Simulation summary

| compound | space group | theory | result |
|---|---|---|---|
| hexagonal Nb6TaC7 | P-6m2 | PET-MAD-S 1.6 (machine-learned potential) | K0 227 GPa |
| trigonal GaAl2As2Bi | P3m1 | DFT-r2SCAN | V/N 26 Å3/atom |